Calculated properties

PBEsol predicts that Al₅CuW₂ [P4/mmm, #123] has a magnetic moment of 0.0 μB/atom.
HSE06 gives I₂MgO₆ [P2₁, #4] a calculated least direct gap of 5.17 eV, a calculated band gap with spin-orbit coupling of 5.10 eV, a density of 4.48 g/cm³ and an energy above competing phases of -120 meV/atom.
r²SCAN predicts that the (1-20) surface of Ba17Cr12RhS36 [P1] has a surface energy of 0.6 J/m2.
r2SCAN+rVV10 gives the (101̄) face of m-Li₂O₃Zr a surface energy of 1.1 J/m2.